[r2SCAN] Ni7Co2Mn3 (space group P2/m, monoclinic): calculated band gap = 0.00 eV
[PBE] PdTa2TeS2Se3, sheet: average nearest-neighbor distance = 2.513 Å, distance between the outermost atomic planes = 3.716 Å, cell length a = 3.383 Å, b = 19.14 Å, mean bond length at the S site for 3-fold coordination = 2.458 Å, mean bond length at the Te site for 3-fold coordination = 2.772 Å
[LAK] GeTe, neutral vacancy on the tellurium sublattice (V_Te) in a sheet, calculated in a cell of 36 atoms: E_vac − E_VBM = 3.88 eV
[LDA] Al5GaP4Sb2 (space group P1, triclinic), neutral vacancy on the antimony sublattice (V_Sb) (next to 4 Al), calculated in a cell of 24 atoms: calculated occupied-unoccupied gap = 0.000 eV